Calculated properties

1. Ga₃Pt₄Zn₃ (space group P2/m), +2.4% biaxial strain in the (001) plane: PBE electronic density of states near the Fermi level (within about 0.2 eV) 0.369 states/eV per atom, ΔE vs. the undeformed cell 10.21 meV/atom, half-trace of the in-plane stress tensor (compression negative) 3.898 GPa
2. C₃Pb₂Si₃Sn₂ (space group R3m): PBEsol electronic density of states near the Fermi level (within about 0.2 eV) 0.221 states/eV per atom